Simulation summary

According to DFT (PBEsol), a single Ru adatom on Ru(10-10) (remark: functionals disagree on its spin) has a shortest distance to an Ru atom at the transition state of the lowest-barrier hop of 2.28 Å, a Δz from the clean surface's topmost atom, at the saddle point of the hop with the lowest activation energy of 1.43 Å, a net atomic charge from Bader analysis at the saddle of the easiest hop of -0.05 e and a magnitude of the Hirshfeld atomic spin population N↑ − N↓ of the adatom at the easiest hop's saddle point of 0.00 μB.